DFT results

When one impact of a neutral 25 eV Xe atom on fluorinated monoclinic HfO2(-111), with 18.3 F per nm² (incident along the normal, aimed at a point 0.1 Å from the highest Hf atom, on a line that passes 0.54 Å from F 1.8 Å above the top and 0.10 Å from Hf at the top, slab at 0 K) is calculated with r2SCAN molecular dynamics (remark: not checked against measurements; one trajectory, not a mean), the polar exit angle θf of scattered Xe, measured from the normal is 15 ° and the deflection angle of the reflected Xe from its incoming direction is 165 °.